First-principles data

We ran r2SCAN+D3(BJ) on W₂MoS₂Se₂Te₂ (P3m1) (-1.5% biaxial strain in the (0001) plane) and found that its median energy of the optical transitions is 3.803 eV, its energy relative to the unstrained cell is 7.365 meV/atom and its mean in-plane stress, positive in tension is -3.617 GPa.